| crystal | case | theory | remark | result |
|---|---|---|---|---|
| Zn on Hf's site near the interface of amorphous HfO2 on amorphous InGaZn4O7 | 1.9 Å into the amorphous HfO2 from interface 2, at a site bonded to 8 O | HISS | one site in one model; includes a wider rearrangement of the stack; involves a charge at which the stack's own anions bond to each other; not converged with the cell's size; a charge may be bound only by the small cell; the same calculation in HSE06 missed its lab check | Hubbard U of the defect level, U_eff, with q = -1 as the middle charge state -1.65 eV |
| Al vacancy near the interface of SiO2 on the polar faces of Al0.25Ga0.75N | Al0.25Ga0.75N (000-1) N-face against SiO2, interface 2, 1.4 Å into Al0.25Ga0.75N, site bonded to 4 N | HISS | one site in one model; the defect moves or rebonds away from this site; includes a wider rearrangement of the stack; not converged with the cell's size; the same calculation in HSE06 missed its lab check | Hubbard U of the defect level, U_eff, with q = +3 as the middle charge state 1.36 eV; Hubbard U of the defect level, U_eff, with q = +2 as the middle charge state 0.20 eV; Hubbard U of the defect level, U_eff, with q = +1 as the middle charge state 0.54 eV |
| vacant oxygen site near the boundary between the Al2O3 overlayer and indium-terminated InP(001) | 3.5 Å into the amorphous Al2O3 from interface 1, the upper cation-terminated (001) face of InP against Al2O3, at a site bonded to 3 Al | r2SCAN meta-GGA | one site in one model; includes a wider rearrangement of the stack; a lower structure may be missing; the same calculation in HSE06 missed its lab check | Hubbard U of the defect level, U_eff, with q = +1 as the middle charge state -1.56 eV |
| C on Si's site near the interface of SiO2 on 4H-SiC(11-20) | 0.6 Å into the amorphous SiO2 from interface 2, at a site bonded to 1 C + 3 O | HSE06 hybrid DFT | one site in one model; involves a charge that breaks a bond of the interface's own; its depth differs with its charge; this method missed its lab check | Hubbard U of the defect level, U_eff, with q = -1 as the middle charge state 0.34 eV |
| nitrogen vacancy (V_N) in the vicinity of the SiO2/GaN(1-100) interface | distance from interface 1 into GaN = 4.4 Å, 4 bonds to Ga | r2SCAN meta-GGA | one site in one model; the same calculation in HSE06 missed its lab check | Hubbard U of the defect level, U_eff, with q = +2 as the middle charge state 0.00 eV; Hubbard U of the defect level, U_eff, with q = +1 as the middle charge state 2.42 eV; Hubbard U of the defect level, U_eff, with q = 0 as the middle charge state 0.23 eV |
| oxygen vacancy (V_O) in the vicinity of the Al2SiO5/GaN(0001) interface | at 3.3 Å from interface 2 into amorphous Al2SiO5 (GaN (000-1), N face, against Al2SiO5), site bonded to 1 Al plus 1 Si | HSE06 hybrid DFT | one site in one model; a nearby site is lower; a lower state of another sort isn't counted; includes a wider rearrangement of the stack; a lower structure may be missing; this method missed its lab check | Hubbard U of the defect level, U_eff, with q = +1 as the middle charge state -1.61 eV |
| a Ga vacancy near the interface of HfO2 on GaN(0001) | 6.1 Å into the GaN from interface 1, the Ga face, (0001), of GaN against HfO2, at a site bonded to 4 N | TASK | one site in one model; a broken-symmetry spin state; the same calculation in HSE06 missed its lab check | Hubbard U of the defect level, U_eff, with q = 0 as the middle charge state 0.72 eV |
| interstitial H near the SiO2/Si0.75Ge0.25(110) interface, with the Si0.75Ge0.25 strained to Si | 1.3 Å from interface 1 in a-SiO2, bonded to 1 O for q = +1 and to 1 Si for q = -1 | HISS | one site in one model; its rebonding leaves an atom further out short of a bond; the same calculation in HSE06 missed its lab check | Hubbard U of the defect level, U_eff, with q = 0 as the middle charge state -0.29 eV |
| an interstitial O2 molecule in amorphous Ga-Zn oxide (Ga:Zn = 1:1) | mean over sites beside voids | DD-PBE0 | a learned potential made the glass; not checked against measurements, and a related check on crystals missed | U_eff 0.06 eV |
| interstitial hydrogen near the interface between amorphous SiO2 and monolayer MoS2 | 0.4 Å deep on the ML MoS2 side of interface 1, +1 charge state bonded to 1 O, -1 charge state bonded to 1 S | HISS | one site in one model; its depth differs with its charge; the same calculation in HSE06 missed its lab check | Hubbard U of the defect level, U_eff, with q = 0 as the middle charge state 0.32 eV |
| nitrogen interstitial close to the amorphous HfO2/amorphous In3GaZn2O8 interface | 0.6 Å into the amorphous In3GaZn2O8 from interface 2, bonded to 2 O at charge +3, bonded to 2 Hf + 1 In + 1 O at charge -1 | HSE06 hybrid DFT | one site in one model; includes a wider rearrangement of the stack; not converged with the cell's size; this method missed its lab check | Hubbard U of the defect level, U_eff, with q = +2 as the middle charge state 0.51 eV; Hubbard U of the defect level, U_eff, with q = +1 as the middle charge state 0.12 eV; Hubbard U of the defect level, U_eff, with q = 0 as the middle charge state 0.48 eV |
| near-interface C dangling bond (C_3 back-bonds) at SiO2/diamond(111) | 0.9 Å into the diamond from interface 1 | HSE06 hybrid DFT | one site in one model; this method failed its lab check on Si and SiC | Hubbard U of the defect level, U_eff, with q = 0 as the middle charge state 3.20 eV |
| H interstitial near the interfaces of HfO2 on SiO2 on Si(110) | 1.2 Å into the Si from interface 1, the upper (110) face of Si against SiO2, bonded to 1 O at charge +1, bonded to 1 Si at charge -1 | r2SCAN meta-GGA | one site in one model; its depth differs with its charge; the same calculation in HSE06 missed its lab check | Hubbard U of the defect level, U_eff, with q = 0 as the middle charge state 0.12 eV |
| N-vacancy defect near the interface between Si2N2O and Si(001) | layer: amorphous Si2N2O, distance from interface 1: 3.3 Å, bonded atoms: 3 Si | HSE06 hybrid DFT | one site in one model; this method missed its lab check | Hubbard U of the defect level, U_eff, with q = 0 as the middle charge state 0.49 eV |
| interstitial O near the interface of amorphous Al2O3 on amorphous InGaZnO4 | 4.1 Å into the amorphous InGaZnO4 from interface 2, bonded to 1 Ga + 1 O + 1 Zn at charge 0, bonded to 1 Al + 2 In + 1 Zn at charge -2 | TASK | one site in one model; includes a wider rearrangement of the stack; not converged with the cell's size; its depth differs with its charge; the same calculation in HSE06 missed its lab check | Hubbard U of the defect level, U_eff, with q = -1 as the middle charge state -0.06 eV |
| oxygen vacancy near the interface between amorphous Al2O3 and ZnO(11-20) | at a depth of 0.6 Å in the ZnO from interface 2, with 1 Al + 3 Zn as nearest neighbors | r2SCAN meta-GGA | one site in one model; the same calculation in HSE06 missed its lab check | Hubbard U of the defect level, U_eff, with q = +1 as the middle charge state -0.41 eV |